DFT results

## clean (110) surface of tungsten, one impact of a neutral 5 eV F atom, incident along the normal, on a line that passes 0.87 Å from W at the top and 0.84 Å from W 2.1 Å below the top, slab at 0 K, depths below the host's highest atom, negative above it
r2SCAN molecular dynamics results
remark: one trajectory, not a mean
projectile–nearest-atom separation at 39 fs: 2.04 angstrom
projectile–nearest-atom separation at 46 fs: 2.25 angstrom
projectile–nearest-atom separation at 75.8 fs: 2.30 angstrom
projectile–nearest-atom separation at 106.2 fs: 2.25 angstrom
projectile–nearest-atom separation at 138.7 fs: 1.83 angstrom
projectile–nearest-atom separation at 177.8 fs: 4.09 angstrom

## V_O–N complex near the a-Al2O3/a-InGa3Zn2O8 interface, 0.3 Å into the amorphous InGa3Zn2O8 from interface 1
HSE06 results
remark: one site in one model; the glass itself may hold the carrier; the passivant doesn't stay bonded at the defect; a nearby site is lower; a lower state of another sort isn't counted; includes a wider rearrangement of the stack; an unsure charge correction; its depth differs with its charge; this method missed its lab check
ε(+5/+4) − E_VBM, a-InGa3Zn2O8: 0.56 eV

## amorphous In-Zn-O with In:Zn = 1:5, Zn atom (bonded to 4 O at 1.92 to 2.02 Å) (the lower in coupling of 2 such), defect-free, quenched sample 5
HSE06 on r2SCAN geometries results
remark: such values missed their lab check; a learned potential made the glass
⁶⁷Zn NMR quadrupolar coupling parameter C_Q: -18.6 MHz

## monoclinic hafnia, Ba–Nb defect pair (Ba_{Hf}–Nb_{Hf}), charge 0, spin 1/2, about C1 symmetry, nucleus: Hf with 7 O at 2.00 to 2.77 Å, 2.77 Å from the atom with the most spin
HSE06 results
remark: this charge is never the stable one; the isotropic part lacks core polarization
¹⁷⁷Hf principal hyperfine coupling constant (smallest in magnitude): -14.2 MHz
¹⁷⁷Hf A-tensor eigenvalue of intermediate magnitude: -15.1 MHz
¹⁷⁷Hf principal hyperfine coupling constant (largest in magnitude): -15.4 MHz

## niobium trialuminide (NbAl3) (I4/mmm, tetragonal), vacancy-mediated migration of vanadium, on Al's site, paired with a vacancy of Al
optB86b-vdW on r2SCAN geometries results
remark: not checked against measurements
solute–vacancy binding energy (positive = attractive): 0.36 eV

## cubic yttria, Y-site Hf, charge 0, spin 1/2, on the Y site with 6 O at a mean 2.28 Å, about C1 symmetry, nucleus: O with 4 Y at 2.22 to 2.29 Å, 2.24 Å from the atom with the most spin
r2SCAN on HSE06 geometries results
remark: in a test radical the isotropic part was over 25% off the all-electron value
Fermi contact hyperfine coupling a_iso of ¹⁷O: -17.5 MHz
anisotropic ¹⁷O hyperfine coupling constant b (A∥ = a + 2b): -3.93 MHz

## [Rh(NH2OH)(H2O)5]³⁺ dissolved in water, octahedral, singlet, ligand bound by 1 amine N, protonated at O on N; ligand, in any protonation state: hydroxylamine
ωB97M-V/SMD//B3LYP-D4 with no outer waters results
Rh–N(amine) Wiberg bond index: 0.52
lowest Rh–OH2 Wiberg bond index: 0.29
highest WBI among the Rh–H2O bonds: 0.37

## the gas-phase protolysis B(CH3)3 + HBr → BBr(CH3)2 + CH4
ωB97M-V//ωB97X-D3(BJ) results
κ_Eckart (highest TS, 100 °C): 1.8
κ_Eckart (highest TS, 200 °C): 1.4
κ_Eckart (highest TS, 300 °C): 1.3
κ_Eckart (highest TS, 400 °C): 1.2

## amorphous In-Zn oxide (In:Zn = 5:1), O atom (bonded to 2 In and 1 Zn; to 2 In and 2 Zn without the defect; 2.63 Å from the defect) at an O vacancy holding two H (charge +2; as one H on metal and a hydroxyl; the missing O was bonded to 3 In; nearest metals In at 2.0 Å, In at 2.3 Å, In at 2.7 Å, Zn at 2.8 Å and In at 3.5 Å)
r2SCAN results
remark: such values missed their lab check; a learned potential made the glass; the sign means little, as η is near 1
electric quadrupole coupling constant C_Q of the O-17 nucleus: 1.79 MHz
quadrupolar asymmetry: 0.99

## an extra Ru atom in amorphous In2O3, charge 0, mean over cells' lowest sites
r2SCAN+rVV10 on r2SCAN geometries results
remark: not checked against measurements; a learned potential made the glass; charge or spin leaves the guest in some cells
solution energy with respect to elemental bulk Ru: 0.52 eV

## amorphous In-Ga-Zn-O (In:Ga:Zn = 1:3:2), Zn atom (neighbours O at 1.90, 1.95 and 2.09 Å; nearest metal Zn at 2.82 Å; 1.38 Å from the defect) at an O vacancy with one H 3.6 Å away (charge 0; as H on metal; the missing O was bonded to 1 Ga and 3 Zn; the metals nearest to the vacant site are Zn at 1.4 Å, Ga at 1.8 Å, Ga at 3.2 Å, Zn at 3.4 Å and Ga at 3.6 Å)
LAK on r2SCAN geometries results
remark: not checked against measurements; a learned potential made the glass; the isotropic part lacks core polarization; this form is never the stable one in HSE06
isotropic ⁶⁷Zn hyperfine coupling constant: 136 MHz
⁶⁷Zn hyperfine coupling Axx (smallest-magnitude principal value): 128 MHz
intermediate-magnitude ⁶⁷Zn A-tensor principal component: 130 MHz
⁶⁷Zn hyperfine coupling Azz (largest-magnitude principal value): 151 MHz

## 2H-MoS2 (space group P63/mmc) doped with 2.3×10²¹ cm⁻³ selenium occupying 6.25% of the sulfur sites, bulk layered crystal, periodic array of neutral dopants, at the undoped r2SCAN+rVV10 lattice, no spin-orbit coupling
TASK on r2SCAN+rVV10 geometries results
remark: not checked against measurements
VBM energy of the doped crystal relative to the pristine VBM, after alignment at the host cores: 0.006 eV
fraction of spectral weight preserved at the valence band edge: 100 %
Se character at the top of the valence band: 1.4 %
doping-induced conduction band edge shift (aligned at the host cores): -0.021 eV
spectral weight retained by the conduction band edge: 99 %
selenium character of the conduction band edge: 3.5 %

## niobium monocarbide (NbC) (Fm-3m, cubic), vacancy-mediated migration of Bi, on Nb's site, paired with a vacancy of Nb
PBEsol on r2SCAN geometries results
remark: not checked against measurements; the ideal crystal is unstable in this method; an upper bound; activation energies built on it missed their lab check
Em (3D): 4.02 eV

## trimethylgallium molecule adsorbed on the bare (100) surface of TaC, coverage 0.78 per nm², intact
r2SCAN+rVV10 results
min. d(C–Ta), adsorbate C to surface Ta: 2.66 angstrom
min. d(Ga–C), adsorbate Ga to surface C: 2.12 angstrom
maximum change in Ga–C bond length upon adsorption: 0.083 angstrom

## amorphous In-Ga-Zn-O (In:Ga:Zn = 2:1:1), O atom (bonded to 3 In and 1 Ga; 3.16 Å from the defect) at an O vacancy holding two H (charge 0; as two H on metals; the missing O was bonded to 3 In; nearest metals In at 1.9 Å, In at 2.1 Å, In at 2.3 Å, In at 3.1 Å and Ga at 3.4 Å)
r2SCAN results
remark: not checked against measurements; a learned potential made the glass; with the core hole its sign may differ
initial-state ΔBE(O 1s) vs. the O mean in the defect-free film: 0.58 eV
change in the atom's initial-state O 1s binding energy on introducing the defect: -0.01 eV

## hydroxylated monoclinic ZrO2(-111), with 4.5 bridging OH per nm², C atom (bonded to O and Ru; one of 2 alike) of intact adsorbed RuCpEt(CO)2, coverage 0.75 per nm²
r2SCAN ΔSCF on r2SCAN+rVV10 geometries results
remark: its lab check passed, but had no case like this
binding energy Eb of the carbon 1s level with respect to the vacuum level of the surface without adsorbates (calibrated to one measured line): 292.41 eV

## hexagonal lanthana, Hf–N defect pair (Hf_{La}–N_{O}), charge -2, on the O site with 4 La at 2.37 to 2.45 Å, atom: Hf with 1 N at 2.02 Å and 4 O at 2.07 to 2.23 Å, part of the defect
r2SCAN ΔSCF results
remark: such values missed their lab check, which had only other elements; the frozen core may make Hf's shifts 10 to 20% too large
Hf 4f core-level shift with respect to Hf_La in the +1 charge state: -1.36 eV
initial-state contribution to the Hf 4f core-level shift relative to substitutional Hf on the La site in charge state +1: -0.86 eV
Hf 4f XPS shift due to final-state effects (referenced to hafnium substituting for lanthanum in the +1 charge state): -0.50 eV

## surface obtained by adding 26.7 O atoms per nm² to bare Al(110), recoil ejection of O from the surface, kick along the outward normal to the O atom, which has 2 O-Al bonds to the surface and is outermost, 0.90 nm² cell at 0 K
PBEsol on r2SCAN geometries results
remark: the same calculation in r2SCAN missed its lab check on differences between elements' cohesive energies
E_removal (neutral O to infinite separation, unrelaxed): 9.15 eV

## a-SrTiO3, reaction Ti-O + HF → Ti-F + H-O of one molecule with one Ti-O bond, at one 1.78 Å bond picked as typical, with the attacked Ti bonded to 4 O, and the leaving O to 1 Ti and 3 Sr at angles of 99°, 108° and 133° to the bond
r2SCAN+rVV10 results
remark: this method missed its lab check on reaction energies; a learned potential made the glass; other bonds change too; the search is unsure in glasses with a metal; the molecule splits at another bond first; the attacked bond doesn't fully break
reaction free energy (25 °C, 1 bar of each gas): -0.94 eV
reaction free energy (400 °C, 1 bar of each gas): -0.35 eV
reaction free energy (900 °C, 1 bar of each gas): 0.42 eV

## zinc-blende ZnS(110), with one H2S for each top Zn, a third of them split into SH and H, etch step *Zn + *SH + HCl(g) → *Zn-Cl + H2S(g) (HCl turning SH into H2S), 1.22 nm² cell
transition-state theory on RPBE//r2SCAN+rVV10 results
remark: not checked against measurements; the reference surface relaxed to a lower form
log10 of the reaction rate per free site (s⁻¹) from the gas at 1 Torr and 25 °C: -8.3
log10 of the reaction rate per free site (s⁻¹) from the gas at 1 Torr and 250 °C: -3.8
log10 of the reaction rate per free site (s⁻¹) from the gas at 1 Torr and 600 °C: -1.3

## quartz (silicon dioxide) (P3221, trigonal), Zr–vacancy defect pair (Zr_{Si}–V_{O}), net spin 0 μB at charge 0 and 1 μB at charge -1
DD-r2SCAN results
E(0/-1) - E_VBM: 8.45 eV
E_CBM - E(0/-1): 2.13 eV

## amorphous In-Ga-Zn-O (In:Ga:Zn = 4:1:1), Ga atom (bonded to 4 O; to 5 O without the defect; 2.17 Å from the defect) at an O vacancy (charge +2; the missing O was bonded to 2 In and 1 Ga; nearest metals Ga at 2.2 Å, In at 2.3 Å, In at 2.4 Å, Zn at 3.0 Å and In at 3.0 Å)
LAK on r2SCAN geometries results
remark: such values missed their lab check; a learned potential made the glass; includes a lasting rearrangement of the glass
NQCC C_Q for Ga-71: -12.0 MHz

## Ru(dmpd)2 adsorbed on Ru(0001) precovered with 5.0 O per nm², 1.59 nm² cell, dmpd: 2,4-dimethylpentadienyl
RPBE//rev-vdW-DF2 results
remark: the same calculation in rev-vdW-DF2 missed its lab check on clean surfaces
adsorption energy ΔE_ads (exothermic negative): 1.32 eV
E_ads − E_ads(clean surface), positive if weaker: 0.36 eV

## otherwise bare GaAs(110), reaction C(CH3)3* → H* + CH2C(CH3)2(g) (β-hydride elimination; the group's β H atom goes to the Ga atom that bore the alkyl) at two bonded surface atoms (Ga-C(CH3)3 and bare As), 1.35 nm² cell
r2SCAN+rVV10 results
remark: the saddle covers only a later part of the step; the surface rearranged as it relaxed
q_Bader of the reacting Ga atom at the TS: 0.77 e
q_Bader of the reacting H atom at the TS: -0.24 e